AlB3N2AsP (space group Cm, monoclinic)
functional: SCAN
remark: doubtful: it includes the strain energy of another functional's geometry
energy of mixing from AlB3N2P2 and AlB3N2As2 in the Imm2 structure: 4.803 meV/atom